HSE06 predicts that RhTiSi (Pnma) (after r2SCAN structural relaxation, unit cell with b < a < c) has a mean Fermi velocity of 2.88 ×10⁵ m/s. r2SCAN + spin-orbit coupling predicts that CaIr2Ge2 (I4/mmm) (r2SCAN structure) has a mean Fermi velocity of 7.04 ×10⁵ m/s. HSE06 predicts that GaAuMg (P-62m) (geometry optimized at the r²SCAN level) has a mean Fermi velocity of 11.1 ×10⁵ m/s. r2SCAN + spin-orbit coupling predicts that In4La3Ge (I4/mcm) (geometry optimized at the r²SCAN level) has a mean Fermi velocity of 2.93 ×10⁵ m/s.